{"compound": "AgTaMo₂S₆", "space_group": "Cmcm, No. 63", "method": "r²SCAN+rVV10", "energy of formation [eV/atom]": -0.95}
{"compound": "Rh₃In₃Bi₄", "space_group": "Im3̄m, No. 229", "method": "r²SCAN+rVV10", "energy of formation [eV/atom]": -0.18}